[DFT-LDA] Ga4Al2P3As3 (P-4m2): CBM effective mass = 0.32 m_0
[GGA-PBE] rhombohedral indium tungsten oxide (In6WO12) (R-3): CBM effective mass = 0.25 m_0
[GGA-PBEsol] Na2TiMoO6 (R3): CBM effective mass = 1.29 m_0
[LAK] orthorhombic aluminum zirconium oxide (Al2ZrO5) (Cmcm), ε_biax = +2% in the (001) plane: CBM effective mass = 1.44 m_0
[GFN1-xTB (tight binding)] HfSi4C5 (P3m1) (remark: doubtful): CBM effective mass = 6.33 m_0
[DFT-LDA] rhombohedral lithium hafnium oxide (Li8HfO6) (R-3) (remark: doubtful): CBM effective mass = 1.48 m_0
[GGA-PBE] rhombohedral strontium cadmium platinum oxide (Sr3CdPtO6) (R-3c): CBM effective mass = 0.40 m_0
[GGA-PBEsol] rhombohedral magnesium manganese sulfide (MgMnS2) (R3m) (remark: not the ground state): CBM effective mass = 2.76 m_0
[r2SCAN meta-GGA] orthorhombic calcium iodide (CaI2) (Pnnm): CBM effective mass = 0.64 m_0
[DFT-LDA] K5AgS3 (P-62m): CBM effective mass = 0.28 m_0
[GGA-PBEsol] cubic PbZrO3: CBM effective mass = 0.27 m_0
[GGA-PBEsol] monoclinic ordered Mg0.6Zn0.4O (C2/m): CBM effective mass = 0.28 m_0